Calculated properties

r2SCAN-D4//ωB97X-D3(BJ) gives gaseous W(SiH3O)(OH)Cl2 (remark: strong spin-orbit coupling is left out) a singlet–triplet splitting E(S) − E(T) of 18.8 kJ mol⁻¹.
r2SCAN-D4//ωB97X-D3(BJ) predicts that gaseous Ni(SiH3)Cp (remark: the singlet is spin-contaminated, so the true gap may be twice this) has a singlet–triplet splitting E(S) − E(T) of 23.4 kJ mol⁻¹.
ωB97M-V//ωB97X-D3(BJ) gives gaseous Mo(SiH3)Cl3 (remark: the singlet is spin-contaminated, so the true gap may be twice this) a singlet–triplet splitting E(S) − E(T) of 38.2 kJ mol⁻¹.
PBE0-D3(BJ)//ωB97X-D3(BJ) gives gaseous Co(OC6H5)(CO)2 (remark: a ground state's spin is unsure) a singlet–triplet splitting E(S) − E(T) of 9.7 kJ mol⁻¹.
ωB97M(2)//PBE0-D3(BJ) predicts that gaseous PdCp2 (remark: a ground state's spin is unsure) has a relative energy of the singlet state with respect to the triplet of -7.7 kJ mol⁻¹.
r2SCAN-D4//ωB97X-V gives gaseous Mo(acac)2(OH)2 (acac: acetylacetonate) (remark: the singlet is spin-contaminated, so the true gap may be twice this) a singlet–triplet splitting E(S) − E(T) of 42.2 kJ mol⁻¹.
r2SCAN-D4//PBE0-D3(BJ) predicts that gaseous Ru(thd)2 (thd: 2,2,6,6-tetramethyl-3,5-heptanedionato) has a relative energy of the singlet state with respect to the triplet of 78.6 kJ mol⁻¹.
PBE0-D3(BJ)//ωB97X-D3(BJ) gives gaseous MoO2 (remark: the singlet is spin-contaminated, so the true gap may be twice this) a singlet–triplet splitting E(S) − E(T) of 24.7 kJ mol⁻¹.
PBE0-D3(BJ)//ωB97X-D3(BJ) gives gaseous RhCl(PF3) (remark: the singlet is spin-contaminated, so the true gap may be twice this) a singlet–triplet splitting E(S) − E(T) of 24.2 kJ mol⁻¹.